2×1-reconstructed (100) face of silicon with each row consisting of identically oriented NH2–Si–Si–H dimers, loss peak (mostly the symmetric N-H stretch of NH2 bonded to Si) in the infrared difference spectrum (after less before, reacting groups only, field normal to the surface, 20 cm-1 line width) of the step N-H* + MoO2Cl2 → N-MoO2Cl* + HCl, 1.2 nm² per periodic cell by r2SCAN+rVV10 (remark: the product may have lower forms) => wave number (harmonic) 3477 cm^-1
thiophene adsorbed on bare NiSi(010), in the setting Pnma, whose b is the shortest axis, associative (non-dissociative) adsorption at 0.89 nm⁻² by r2SCAN+rVV10 (remark: the thin slab distorts; the surface is metastable, as it has a lower form) => shortest S(adsorbate)-Si(surface) bond length 2.47 Å, shortest C(adsorbate)-Ni(surface) bond length 2.10 Å, shortest C(adsorbate)-Si(surface) bond length 1.95 Å, largest Δd(C-C) on adsorption 0.187 Å, largest-magnitude change in S-C bond length on adsorption (signed) 0.155 Å, largest-magnitude change in C-H bond length on adsorption (signed) 0.015 Å
gas-phase dissociation SiH3(NEtMe) → SiH3 + NEtMe by CCSD(T)//ωB97X-D3(BJ) (remark: not checked against measurements) => D_0 3.81 eV
a-InGaZnO4, In atom (with a share of the trapped electrons; neighbours O at 2.13, 2.26, 2.32, 2.33 and 2.60 Å; nearest metal In at 2.93 Å; 2.01 Å from the defect) at an O vacancy holding one H (charge -1; as H on metal; the missing O was bonded to 2 In, 1 Ga and 1 Zn; nearest metals In at 1.6 Å, In at 2.0 Å, Zn at 2.2 Å, Ga at 3.3 Å and Ga at 3.4 Å) by r2SCAN ΔSCF (remark: not checked against measurements; a learned potential made the glass; metals trap two of the electrons, and in HSE06 such forms are almost never as stable as charge +1; without the cell's charged background, about 0.2 eV higher per unit of positive charge) => In 3d core-level shift (CLS) from the mean In binding energy in the pristine film -0.58 eV
gaseous B(CH2tBu)Cl2, name: dichloro(neopentyl)borane by ωB97X-D3(BJ) => centre-to-ligand B–C distance 1.565 Å, centre-to-ligand B–Cl distance 1.755 Å, C–B–Cl valence angle 122 °, bond angle ∠(Cl–B–Cl) 117 °
the gas-phase dissociative electron attachment e⁻ + MeNO2 → CH2NO2⁻ + H, parent molecule: nitromethane by r2SCAN-D4//ωB97X-D3(BJ) (remark: not checked against measurements) => thermodynamic energy threshold E_thr at 0 K 1.75 eV
NH3-assisted hydrolysis of the Al–O bond in the Al2O3 cluster model Al(OH)2(H2O)-OAl(OH)2(H2O) in aqueous solution, microsolvated by 3 additional H2O, c(etchant) = 1 mol/L, bond hydrolysis by PBE0-D3(BJ)/SMD//B3LYP-D4 (remark: this method missed its lab check; the metal has fewer neighbors than in many solids, so may react far more easily than its film; the metal may hold too few waters; ωB97M-V's barriers on metals are below measured ones; forms with a further bridge, which can be much lower, were left out) => activation free energy at 25 °C (largest rise from the reactants or any earlier minimum) 42.6 kJ/mol, log10 of the pseudo-first-order Eyring rate constant per bond in s⁻¹ at 25 °C and 1 mol/L etchant 5.3
reaction chd* → cyclo[CH2CHCHCHCHCH]* + H* on N/Ti-terminated TiN(100), chd: 1,3-cyclohexadiene by harmonic transition-state theory on r2SCAN+rVV10//rev-vdW-DF2 (remark: the same calculation in rev-vdW-DF2 missed its lab check on barriers) => 200 °C forward rate constant, log10(k/s⁻¹) 2.9, 300 °C forward rate constant, log10(k/s⁻¹) 4.6, 400 °C forward rate constant, log10(k/s⁻¹) 5.7, lg(k_rev/s⁻¹) at 300 °C, site-normalised, unit coverages 3.8, base-10 logarithm of the reactive sticking coefficient at 300 °C -4.0
a-InGaZnO (In:Ga:Zn = 1:1:4), O atom (bonded to 1 In, 1 Ga and 1 Zn; 2.91 Å from the defect) at an O vacancy holding two H (charge +2; as one H on metal and a hydroxyl; the missing O was bonded to 1 In and 3 Zn; nearest metals Zn at 1.9 Å, Zn at 2.0 Å, Zn at 2.4 Å, In at 2.6 Å and Ga at 3.1 Å) by HSE06 on r2SCAN geometries (remark: such values missed their lab check; a learned potential made the glass) => ¹⁷O C_Q 5.63 MHz
pristine bixbyite In2O3(111) surface, reaction In* + 3 HCl(g) + 2 PEt3(g) → In vacancy holding 3 H + InCl3(PEt3)2(g) at a top In atom (originally bonded to 5 O), 1.78 nm² slab cell by rev-vdW-DF2//r2SCAN+rVV10 (remark: not checked against measurements) => overall reaction energy, normalized per atom removed -3.72 eV
uncovered (110) face of molybdenum, F atom (bonded to Mo, and to Mo of the surface; F-Mo 2.14 Å, F-surface Mo 2.03 Å; one of 2 alike) of intact adsorbed MoF6, coverage 0.89 × 10¹⁴ cm⁻² by r2SCAN on r2SCAN+rVV10 geometries (remark: at best metastable, as a reacted form is lower) => atoms-in-molecules (AIM) charge on F in the ground state -0.73 e, Bader charge of F with the core hole (hole charge included) -0.06 e, Bader electrons gained by the adsorbate upon core-hole creation (overestimates the charge transfer) 0.45
W(110)/amorphous HfO2/W(110) structure with its oxygen content raised by 6.2 atoms per nm² by r2SCAN (remark: one small model of the interface) => areal Bader electron transfer to the metal gate (positive = gate gains electrons) -7.96 per nm²
gas-phase reaction HfCp2Cl2 + cyclo[OSiH2OSiH2OSiH2] → Hf(OSiH2OSiH2OSiH2Cl)Cp2Cl, second reactant: a molecular model of a siloxane ring of three Si; surface modeled: silica by transition-state theory with Eckart tunneling on r2SCAN-D4//ωB97X-D3(BJ) (remark: not checked against measurements) => log10 k_HPL at 100 °C (k in cm³/molecule/s) -30.6, log10 k_HPL at 200 °C (k in cm³/molecule/s) -27.5, log10 k_HPL at 300 °C (k in cm³/molecule/s) -25.5, log10 k_HPL at 400 °C (k in cm³/molecule/s) -24.0
SiOCH, modeled as methylated amorphous SiO2 with 2.8 Si-CH3 and 1.4 OH per nm², reaction O-H* + Ru(EtCp)2 → O-Ru(EtCp)* + EtCpH (Ru(EtCp)2 = bis(ethylcyclopentadienyl)ruthenium), in-plane cell area 1.45 nm² by r2SCAN+rVV10 (remark: one patch of a glass that a learned potential made; the slab may have a lower form) => H–C separation at the saddle point for the bond that forms 1.35 Å, Ru–O separation at the saddle point for the bond that forms 2.17 Å, dTS(O–H) of the bond cleaved in the reaction 1.24 Å, smallest of the 5 scissile ruthenium–carbon bond distances at the transition state 2.29 Å, longest ruthenium–carbon distance in the transition state among the 5 such bonds broken in the reaction 3.12 Å, lower limit of the transition-state imaginary frequency 944 cm^-1
L12 Al3Sc, W dopant on an Al site by PBEsol (remark: not checked against measurements) => lowest eigenvalue of the elastic dipole tensor (positive for lattice expansion) -0.3 eV, P2, elastic dipole tensor eigenvalue with P1 ≤ P2 ≤ P3 (positive for expansion) -0.3 eV, largest principal value of the elastic dipole tensor (positive for lattice expansion) 4.0 eV
gaseous NiI(NH2), name: amidoiodonickel by CCSD(T)//ωB97X-D3(BJ) (remark: not checked against measurements) => vertical IP 9.00 eV, electron affinity (adiabatic) 2.39 eV
a-InGaO (In:Ga = 1:1), In atom (with a share of the trapped electrons; neighbours O at 2.15, 2.23, 2.31, 2.48, 2.56 and 2.58 Å; nearest metal In at 2.87 Å; 3.04 Å from the defect) at interstitial H (charge -1; as a hydroxyl; nearest metals In at 2.7 Å, In at 2.7 Å, Ga at 2.9 Å, In at 3.0 Å and In at 3.0 Å) by r2SCAN ΔSCF (remark: not checked against measurements; a learned potential made the glass; metals trap two of the electrons, and in HSE06 such forms are almost never as stable as charge +1; without the cell's charged background, about 0.2 eV higher per unit of positive charge) => In 3d core-level shift (CLS) from the mean In binding energy in the pristine film -0.39 eV
perovskite (SrTiO3)_8 containing 2 Sr-site La and 2 Ti-site Sc, one quasi-random cell, stress-free, space group Cc, pseudocubic axes a ≤ b ≤ c, single domain at 0 K and fixed strain by PBEsol (remark: the same calculation in r2SCAN+rVV10 missed its lab check; the cell is polar, so this may be a frozen ferroelectric's response; its symmetry isn't settled; omits the quantum motion that keeps real SrTiO3 non-polar) => mean static relative permittivity 69.4, εs along a 67.8, static dielectric tensor component εbb 67.8, εc(0) 72.5
gaseous CH3F, name: fluoromethane by ωB97X-D3(BJ) => Hirshfeld atomic charge of C -0.01 e, Hirshfeld charge on each H atom 0.05 e, Hirshfeld atomic charge of F -0.14 e
Si–O bond scission in Si(OH)3-OSiH3, a molecular model of SiO2, via acidic hydrolysis with H3O⁺ in water, with 3 extra explicit water molecules and 1 M etchant, via an associative route other than the lowest route identified by r2SCAN-D4/SMD//B3LYP-D4 (remark: this method missed its lab check; probably too high, as the hydronium must stay beside the bond) => activation free energy at 25 °C (largest rise from the reactants or any earlier minimum) 85.6 kJ/mol
single Sc adatom on suspended graphene with a tetravacancy made by removing one C atom and its three neighbours, each of its 6 edge atoms terminated by one H, at the site where it adsorbs by r2SCAN+rVV10 (remark: this method missed its lab check) => atom-to-midplane distance of the sheet 0.37 Å
hydroxylated wurtzite ZnO(0001), with 5.6 bridging OH per nm², S atom (in C2H5S; bonded to C, and to 2 Zn of the surface) of the adsorbed product of the step OH* + EtSH → SEt* + H2O, coverage 0.92 per nm² by PBEsol ΔSCF on r2SCAN+rVV10 geometries (remark: its lab check passed, but had no case like this; the slab has an unscreened polarization field; the slab's own field lowers the top's lines by roughly 0.2 eV against the substrate's; the product may have lower forms) => sulfur 2p3/2 ionisation energy referred to the adsorbate-free surface's vacuum level after calibration against a single measured line 165.50 eV
m-ZrO2, As dopant on an O site, charge +1, on the O site with 3 Zr at 2.05 to 2.16 Å, atom: Zr with 6 O at 2.09 to 2.25 Å and 1 As at 2.54 Å, 2.4 Å from the defect by r2SCAN ΔSCF (remark: such values missed their lab check, which had only other elements) => initial-state Zr 3d binding-energy shift with respect to the pristine crystal -0.24 eV
atomic Br adsorbed on Ir(111), with a quarter layer of O in fcc hollows (2×2), coverage 0.98 per nm² by RPBE (remark: not checked against measurements) => ΔE_ads (negative means binding) -2.08 eV, adsorption energy per half Br2 molecule consumed, free Br2 as reference -0.96 eV